Calculated properties

crystal & space group & system & method & remark & electron effective mass [electron masses] \\
\hline
BiSCl & Pnma & cell parameters taken from BiSBr & r2SCAN+D3(BJ) & - & 0.75 \\
LiTaF$_6$ & P4$_2$/mcm & - & DFT (PBEsol) & - & 3.36 \\
KNaCdSnS$_4$ & I-4 & - & DFT (PBEsol) & - & 0.28 \\
C$_{10}$H$_6$Ga$_2$F$_4$N$_4$ & C2/m & -1.5% [001] uniaxial strain & rVV10 & doubtful & 2.58 \\
CSe$_2$ & P4$_2$/mnm & - & HSE06+D3 & - & 1.23 \\
C5H3At2N & Fmm2 & - & HSE06+D3(BJ) & - & 0.75 \\
C$_4$H$_4$O$_2$ & P-1 & - & MN15-L & doubtful & 2.20 \\
W$_2$Mo$_2$Se$_3$Te$_5$ & Cm & under 4 GPa & rev-vdW-DF2 & doubtful & 0.44 \\
La4Cu4O4SSe3 & P4mm & - & DFT (r2SCAN) & - & 0.57 \\
Ba2LaSbO6 & R-3 & -0.5% biaxial strain in the (0001) plane & DFT (PBEsol) & - & 0.63 \\
Li$_2$GeCl$_4$ & I4/mmm & cell parameters taken from Li$_2$GeBr$_4$ & r2SCAN+rVV10 & - & 0.30 \\
monoclinic L-histidine (C$_6$H$_9$N$_3$O$_2$) & - & - & AK13 & doubtful & 4.49 \\
InAl$_5$N$_6$ & P3m1 & -3% biaxial strain parallel to (0001) & DFT (r2SCAN) & - & 0.49 \\
CsRbSn$_2$O$_3$ & R-3m & applied [1-100]–[0001] shear of +2.4% & DFT (LDA) & doubtful: the result may have an error that comes from the set-up or the analysis & 0.23 \\
Lu2TaNbN4O2 & Pm & - & LAK & - & 1.61 \\
BaPdO$_3$ & P6$_3$mc & - & hybrid DFT (HSE06) & - & 1.45 \\